SevenNet-0 (machine-learned potential) run on Os2Si2U (Fmmm), silicon-site arsenic (As_Si), 1/16 substitution finished: energy of substitution = 0.78 eV
GGA-PBEsol run on CuNi2Zn5 (I4/mmm), copper-site palladium (Pd_Cu), 1/4 substitution finished: energy of substitution = -0.73 eV